Computed values

- Rb4AuBr3 (Cmmm, orthorhombic): HSE06 calculated E_g^dir 3.919 eV
- YNiGa2 (R-3m), on the lattice of YNiSi2: LDA D(E) averaged from about 0.2 eV below to about 0.2 eV above E_F 0.458 states/eV per atom, mean magnitude of the group velocity on the Fermi surface 5.129 10⁵ m/s